Simulation summary

## a free-standing (112) film of 8 cation layers cut from tetragonal (P42/nmc) Hf0.5Zr0.5O2, indexed on a 3.6 × 3.6 × 5.2 Å cell, Hf and Zr in alternate planes, bare
one-shot HSE06 on r²SCAN+rVV10 orbitals and geometries results
remark: not checked against measurements
E_rel of the parent crystal (reference: bulk monoclinic P21/c): 125.9 meV per cation

## free-standing (101) slab of polar orthorhombic (Pca21) HfO2 with 8 cation layers, P ∥ c, 3 × (O → NH) per face, 36 Å² cell
r²SCAN on r²SCAN+rVV10 geometries results
remark: not checked against measurements
E_rel of the parent crystal (reference: bulk monoclinic P21/c): 61.7 meV per cation

## free-standing (001) slab of polar orthorhombic (Pca21) ZrO2 with 6 cation layers, 27 Å² surface cell with NH occupying 1 of the O sites on each side, polar along [001], faces identified by polarization as cut
LDA on r²SCAN+rVV10 geometries results
remark: not checked against measurements
E_rel of the parent crystal (reference: bulk monoclinic P21/c): 40.1 meV per cation